With PET-OMat-S (machine-learned potential), we obtain for Hf3RuCo2 [#164] (remark: without LO-TO splitting) a highest optical phonon frequency at Γ of 173 cm⁻¹. With r²SCAN, we obtain for half-Heusler YNiBi (remark: without LO-TO splitting) a highest optical phonon frequency at Γ of 181 cm⁻¹. Calculations on Ti2RuRhCo2Al2 [P-4m2] with PET-OMat-S (machine-learned potential) (remark: without LO-TO splitting) yield a highest optical phonon frequency at Γ of 389 cm⁻¹. Calculations on Hf3CdC2 [#194] with PET-MAD-S 1.6 (machine-learned potential) (remark: without LO-TO splitting) yield a highest optical phonon frequency at Γ of 584 cm⁻¹. Calculations on ZrW2NbC4 [C2/m] with SevenNet-0 (machine-learned potential) (remark: without LO-TO splitting) yield a highest optical phonon frequency at Γ of 579 cm⁻¹. Calculations on LaHf [#221] with HSEsol (remark: without LO-TO splitting) yield a highest optical phonon frequency at Γ of 131 cm⁻¹. With SevenNet-l3i5 (machine-learned potential), we obtain for HgInSbSe [#160] (remark: without LO-TO splitting) a highest optical phonon frequency at Γ of 189 cm⁻¹. Calculations on Mg2YAsO6 [R3] with SevenNet-l3i5 (machine-learned potential) (remark: without LO-TO splitting) yield a highest optical phonon frequency at Γ of 689 cm⁻¹. Calculations on Fe3PtPdNi7 [#47] with SevenNet-l3i5 (machine-learned potential) (remark: without LO-TO splitting) yield a highest optical phonon frequency at Γ of 291 cm⁻¹. Calculations on CdCoSe2 [P-4m2] with r²SCAN+rVV10 (remark: not the ground state; without LO-TO splitting) yield a highest optical phonon frequency at Γ of 204 cm⁻¹. With MACE-MPA-0 (machine-learned potential), we obtain for Mn2Al2Si [#164] (remark: without LO-TO splitting) a highest optical phonon frequency at Γ of 334 cm⁻¹. Calculations on C6H6BrN [#11] (under 1.5 GPa pressure) with PET-OMAD-S+D3(BJ) (machine-learned potential) (remark: without LO-TO splitting) yield a highest optical phonon frequency at Γ of 3120 cm⁻¹. With MACE-MPA-0 (machine-learned potential), we obtain for Ba3N [#67] (remark: doubtful: it relaxed to a cell whose proportions differ from the given one's by over 8%; without LO-TO splitting) a highest optical phonon frequency at Γ of 337 cm⁻¹. Calculations on Y3Tl [#221] (biaxially strained by +1.5% in the (111) plane, cell otherwise fixed) with SevenNet-0 (machine-learned potential) (remark: without LO-TO splitting) yield a highest optical phonon frequency at Γ of 123 cm⁻¹. With PET-OMat-S (machine-learned potential), we obtain for In4AlP2Sb3 [#5] (remark: without LO-TO splitting) a highest optical phonon frequency at Γ of 254 cm⁻¹. Calculations on Li2HgGeS2Se2 [#42] with PET-MAD-S 1.6 (machine-learned potential) (remark: without LO-TO splitting) yield a highest optical phonon frequency at Γ of 397 cm⁻¹. With PET-MAD-S 1.6+D3(BJ) (machine-learned potential), we obtain for ScAg2BiS4 [#10] (remark: without LO-TO splitting) a highest optical phonon frequency at Γ of 288 cm⁻¹. Calculations on LuSc2InN4 [#10] with MACE-MPA-0 (machine-learned potential) (remark: without LO-TO splitting) yield a highest optical phonon frequency at Γ of 596 cm⁻¹. With PET-OMat-S (machine-learned potential), we obtain for Ti2Ta2N3 [I4/mmm] (remark: without LO-TO splitting) a highest optical phonon frequency at Γ of 664 cm⁻¹. With PET-OMat-S (machine-learned potential), we obtain for Au5Li [#189] (remark: without LO-TO splitting) a highest optical phonon frequency at Γ of 272 cm⁻¹. Calculations on CoPtCuAl6 [P4mm] with MACE-MPA-0 (machine-learned potential) (remark: without LO-TO splitting) yield a highest optical phonon frequency at Γ of 357 cm⁻¹. With GGA-PBEsol, we obtain for RbLi3Ta4O12 [#204] (remark: without LO-TO splitting) a highest optical phonon frequency at Γ of 864 cm⁻¹. Calculations on YbHg2P2 [#164] with HSE (remark: without LO-TO splitting) yield a highest optical phonon frequency at Γ of 228 cm⁻¹. With GGA-PBEsol, we obtain for SnPd2SeS2 [#12] (remark: without LO-TO splitting) a highest optical phonon frequency at Γ of 318 cm⁻¹.